Calculated properties

We ran harmonic transition-state theory on RPBE//rev-vdW-DF2 on the reaction BH3* → BH2* + H* on Mo(110) precovered with 10.7 O per nm² (1.12 nm² cell) (remark: the layer has a lower arrangement that the search missed; the barrier may be far too high, as the path may not begin at the reactant's lowest pose; the layer rearranges into a higher form than its reference, and a lower one may exist; the barrier may be too low, as DFT didn't follow the whole path; any barrier to entering the layer is left out) and found that its log10 of the reaction probability per collision from the gas (300 °C, if the layer doesn't block it) is 0.0.
We ran harmonic transition-state theory on r2SCAN+rVV10//rev-vdW-DF2 on RhCl(CO)₂* → RhCl(CO)* + CO* on Rh(111) with 7.9 CO/nm² preadsorbed (slab cell with a surface area of 1.01 nm²) (remark: the same calculation in rev-vdW-DF2 missed its lab check on clean surfaces' barriers; any barrier to entering the layer is left out; the slab's lower magnetic state isn't used; may be too fast, as any rise to the separated fragments isn't counted) and found that its log10 of the reaction probability per collision from the gas (300 °C, if the layer doesn't block it) is 0.0.
When the reaction Al(C2H5)3* → Al(C2H5)2* + C2H5* on Al/Ni-terminated NiAl(110) precovered with 12.8 Al per nm² (0.94 nm² cell) is calculated with harmonic transition-state theory on r2SCAN+rVV10//rev-vdW-DF2 (remark: the same calculation in rev-vdW-DF2 missed its lab check on clean surfaces' barriers; no saddle, as the path falls straight to the products; may be too fast, as any rise to the separated fragments isn't counted), the log10 of the reaction probability per collision from the gas (300 °C) is 0.0.
When the reaction H2O* → OH* + H* on Ru(10-15) precovered with 13.3 O per nm² (1.35 nm² cell) is calculated with harmonic transition-state theory on r2SCAN+rVV10//rev-vdW-DF2 (remark: the same calculation in rev-vdW-DF2 missed its lab check on clean surfaces' barriers; the barrier may be too high, as the path starts above the reactants' lowest state; the layer rearranges into a higher form than its reference, and a lower one may exist; the search may have missed a lower arrangement of the layer), the log10 of the reaction probability per collision from the gas (300 °C, if the layer doesn't block it) is -14.2.
When SiH3CH3* dissociation into SiH2CH3* and H* on the Si-terminated (112) surface of tetragonal MoSi2 with 14.5 preadsorbed F atoms per nm² (supercell area of 1.24 nm²) is calculated with harmonic transition-state theory on rev-vdW-DF2 (remark: this method missed its lab check on clean surfaces' barriers; the layer has a lower arrangement that the search missed; the surface itself rearranges; the layer rearranges into a higher form than its reference, and a lower one may exist; may include a further rebuilding of the surface), the log10 of the reaction probability per collision from the gas (300 °C, if the layer doesn't block it) is -8.7.
We ran harmonic transition-state theory on RPBE//rev-vdW-DF2 on C2H2* dissociation to 2 CH* on Ir(111) pre-covered with 23.3 B atoms/nm² (supercell area of 1.03 nm²) (remark: the saddle has no imaginary mode on a rigid slab; the surface itself rearranges; the layer rearranges into a higher form than its reference, and a lower one may exist; the search may have missed a lower arrangement of the layer) and found that its log10 of the reaction probability per collision from the gas (300 °C) is 0.0.